Computed values

Formula  Symmetry  Functional  Calculated electronic band gap [eV]
Fr2Pd3S4  Fmmm  HSE  2.36